Simulation summary

When FeRhGa₂ intermetallic (space group P4/mmm, #123) is calculated with DFT (r2SCAN), the magnetic moment per atom is 0.0 μ_B/atom.